Calculated properties

| Compound | Symmetry | Case | Theory | Remark | Relative energy vs. Amm2 ordering [meV/atom] |
|---|---|---|---|---|---|
| In2Ga2P3Sb | No. 38 | Pm-ordered | PET-OMat-S+D3(BJ) (machine-learned potential) | - | 4.972 |
| Hf3ZrO8 | No. 15 | - | B3LYP | doubtful: it includes the strain energy of another functional's geometry | -0.293 |
| WCr2B3 | Cmcm | - | r2SCAN | doubtful: it includes the strain energy of another functional's geometry | -3.770 |
| KLaTi2O6 | No. 123 | - | HSE06 | doubtful: it includes the strain energy of another functional's geometry | 21.71 |
| PbSi3C4 | Amm2 | Pm order | r2SCAN | doubtful: it includes the strain energy of another functional's geometry | -0.001 |
| BAl3As4 | No. 38 | Imm2-ordered | GFN1-xTB (tight binding) | - | 0.000 |